{"formula": "amorphous InGaZnO4 generated with a cooling rate of 3 K/ps", "case": "metal with a share of the trapped electrons at interstitial H (charge -1; with two electrons trapped on metals)", "xc": "r2SCAN ΔSCF", "remark": "not checked against measurements; a learned potential made the glass; some sites may ionize in a larger cell; most sites include a lasting rearrangement of the glass; most sites are probably less stable than at charge +1", "1σ spread of the Ga 2p core-level binding-energy shift over 11 sites where that atom is Ga [eV]": 0.28, "1σ spread of the Zn 2p core-level binding-energy shift over 6 sites where that atom is Zn [eV]": 0.14}
{"formula": "a-GaZnO (Ga:Zn = 5:1)", "case": "metal with a share of the trapped electrons at interstitial H (charge -1; with two electrons trapped on metals)", "xc": "HSE06 ΔSCF on r2SCAN geometries", "remark": "not checked against measurements; a learned potential made the glass; some sites may ionize in a larger cell; some sites aren't minima in HSE06; most sites include a lasting rearrangement of the glass", "1σ spread of the Ga 2p core-level binding-energy shift over 57 sites where that atom is Ga [eV]": 0.31}